Simulation summary

According to HSE06, an arsenic-for-sulfur substitution (AsS) (next to 1 Sb) in Cu2Ba3Rb2Sb2S10 (#2) (site fraction 1/20) has a ΔE_sub of 2.45 eV.
According to r2SCAN+rVV10, the (100) surface of Ag2TeS (Cmc21) (4.4 Å film) (remark: doubtful: it includes the strain energy of another functional's geometry) has a surface energy γ of 0.40 J/m².
At the rev-vdW-DF2 level, a free-standing 2D crystal of kaolinite H4Al2Si2O9 (2 monolayers) (remark: doubtful) shows an ionization energy of 8.43 eV.
At the r2SCAN level, Mn substituting for Cu in AgCuAl6 (Fm-3m) (1 in 4) (remark: doubtful) shows a spin polarisation in the vicinity of the Fermi level of -0.92 %.
At the r2SCAN level, Al3NiTa2 (#194) shows a unit cell dimension a of 5.088 Å, a c-axis length of 7.804 Å, a crystal density of 9.519 g cm⁻³, a mean NN distance of 2.577 Å and a closest atom–atom distance of 2.447 Å.
At the r2SCAN level, the (010) facet of PdBa2PH (#11) (4.4 Å thick) shows an ionization energy of 2.76 eV.
According to r2SCAN, a nitrogen-for-oxygen substitution (N_O) (site 3 of 4) in MoTiV2O8 (#35) (site fraction 1/16) has a ΔE_sub of 3.43 eV.
At the PBEsol0 level, Mn2SeSO8 (#38) (remark: doubtful: it includes the strain energy of another functional's geometry) shows an energy relative to the composition-weighted average of MnSO4 and MnSeO4 in their Cmcm forms of 5.664 meV/atom.
According to PBEsol, a neutral tellurium-site vacancy (v_Te) (4-fold site) in AgV4Te8 (#119) (26-atom host supercell, chemical potentials taken from the elemental phases) has a formation energy of 1.93 eV.
According to PBEsol, a neutral gallium-site vacancy (VGa) (site 2 of 5) in Ga5InN5Sb (#156) (36-atom host supercell, chemical potentials taken from the elemental phases) has a formation energy of 1.21 eV.
According to SevenNet-0 (machine-learned potential), a sulfur-for-nitrogen substitution (SN) in In3La9N2 (#164) (site fraction 1/4) has a ΔE_sub of -0.09 eV.
At the r2SCAN level, a vanadium-for-niobium substitution (site 1 of 2) in WNbS4 (#8) (site fraction 1/6) (remark: doubtful: it includes the strain energy of another functional's geometry) shows a ΔE_sub of 0.16 eV.
At the HSE06 level, GaMnCuS3 (#1) shows a computed energy gap of 1.73 eV.
According to HSEsol, Al3Hf (#69) has a computed energy gap of 0.00 eV. As measured, Al3Hf (I4/mmm) has a band gap of 0 eV (metallic, no gap).
At the HSE06 level, a lanthanum-for-gadolinium substitution (LaGd) in Ni2Gd (#227) (site fraction 1/8) shows a ΔE_sub of 0.22 eV.
At the PBEsol+DMFT level, TiHf2NbO8 (Cmmm) shows a long-time d-shell moment in the paramagnet (maximum over sites) of 0.945 Bohr magnetons and an instantaneous d-shell moment (maximum over sites) of 1.351 Bohr magnetons.
At the r2SCAN level, a phosphorus-for-sulfur substitution (PS) in HgCd2MgS4 (#121) (site fraction 1/16) (remark: doubtful) shows a net spin magnetic moment per cell of 0.333 Bohr magnetons and a largest atomic spin magnetic moment of 0.108 Bohr magnetons.
At the HISS+SOC level, the (001) surface of Fr2SnI4 (I4/mmm) (9.6 Å film) (remark: doubtful: it includes the strain energy of another functional's geometry) shows a surface energy γ of 0.07 J/m².
According to PBEsol, a calcium-for-platinum substitution (CaPt) in L12 Ni3Pt (site fraction 1/8) has a unit cell dimension a of 3.619 Å, an avg. dopant–NN distance (12 neighbors) of 2.620 Å and a ΔV_atom/V_atom of 1.552 %.
According to r2SCAN, Ti5CuSb3 (P63/mcm) has a unit cell dimension a of 8.145 Å and a c-axis length of 5.477 Å. Measurements on it find a = 8.02, c = 5.515 Å (Hf5Sn3Cu type).
At the HSE06 level, a nitrogen-for-boron substitution (NB) (site 1 of 3) in YB4 (#127) (site fraction 1/32) shows a DOS within ~0.4 eV of EF of 0.110 states/eV per atom.
According to PBEsol, Zn2Rh2Ba (#139) has a unit cell dimension a of 4.480 Å and a c-axis length of 9.704 Å.
At the PBEsol level, the (001) surface of SmScSi (I4/mmm) (7.8 Å film) shows an E_vac − EF of 2.28 eV.
At the HISS level, the (11-20) surface of Pt3Cu4 (R3m) (5.3 Å film) shows a DOS within ~0.2 eV of EF of 0.347 states/eV per atom.